formula	symmetry	theory	result
tetragonal CaZrRh	P4/nmm	r2SCAN	real permittivity ε′ at 633 nm -1.8; ε″(633 nm) 12
triclinic NiS₆Br₂	P1̄	r²SCAN+rVV10	electron density-of-states effective mass 3.0 m_e; electron effective density of states (Nc) at 300 K 1.3e+20 cm^-3; energy separation to the next conduction band 1.05 eV; hole effective mass mp* 3.3 m_e; m*_DOS,h 7.8 m_e; effective DOS Nv (T = 300 K) 5.5e+20 cm^-3
tetragonal CrV₃O₁₀	P4̄m2	r²SCAN+U+rVV10	plasma energy ħω_p 1.72 eV; root-mean-square Fermi velocity 2.53 ×10⁵ m/s; resistivity–mean free path product (ρλ) 43.2 ×10⁻¹⁶ Ω m²; lowest Drude plasma frequency 0.60 eV; highest plasma frequency ωp in any direction 2.07 eV; resistivity–mean free path product along the best axis 30.4 ×10⁻¹⁶ Ω m²
orthorhombic HfNbB₃	Cmcm	r2SCAN	closest B–B contact distance 1.82 Å; NN Nb–B separation 2.42 Å; NN Hf–B separation 2.49 Å
monoclinic La₃Pd₄Zn₇	C2/m	r2SCAN	real permittivity ε′ at 633 nm -10; ε″(633 nm) 18
monoclinic K₂Fe₂Cl₇	C2/m	r²SCAN+U+rVV10	NN Fe–Cl separation 2.23 Å; NN K–Cl separation 3.08 Å
HoYAg2Te4	Cmm2	r²SCAN+rVV10	volume per atom 29.0 A^3/atom
BaAg2GeTeS3	P1	r²SCAN+rVV10	volume per atom 25.4 A^3/atom
tetragonal Rb₂MnF₄ (rubidium tetrafluoromanganate(II))	I4/mmm	r²SCAN+U	magnetization M 0.00 μ_B/atom
Co3Ir	Pnma	r2SCAN	Co 3d orbital occupancy per atom 7.7; centroid of the occupied Co 3d PDOS (EF = 0) -2.84 eV; Ir 5d orbital occupancy per atom 8.0; centroid of the occupied Ir 5d PDOS (EF = 0) -3.85 eV
MnTiTe4	C2/m	r²SCAN+rVV10	relative change in magnetic moment per unit volumetric strain, (dM/M)/(dV/V) 0.43; modulus of hydrostatic compression 31.7 GPa
orthorhombic ordered Hf₀.₂₅Zr₀.₇₅Bi	Pmmn	r²SCAN+rVV10	real permittivity ε′ at 633 nm 8.8; ε″(633 nm) 24
trigonal SrOsTeO₆	P312	r2SCAN	Os spin moment magnitude (with SOC) 1.03 μB
trigonal La₂Pt₆Al	P3̄m1	r2SCAN	DOS at the Fermi level (SOC included) 0.29 per eV per atom; cohesive energy including spin-orbit coupling 5.75 eV atom⁻¹
tetragonal ordered Zr₃In₀.₇₅Ga₀.₂₅	P4/mmm	r2SCAN	NN Zr–Ga separation 3.06 Å; closest Zr–Zr contact distance 3.06 Å; NN Zr–In separation 3.14 Å
orthorhombic Sr₃InAs₃	Pnma	r²SCAN+rVV10	In 5s orbital occupancy per atom 1.1; centre of gravity of the occupied In 5s states with respect to the top of the valence band -6.15 eV; In 5p orbital occupancy per atom 1.9; As 4s orbital occupancy per atom 1.7; centre of gravity of the occupied As 4s states with respect to the top of the valence band -9.87 eV; As 4p orbital occupancy per atom 4.5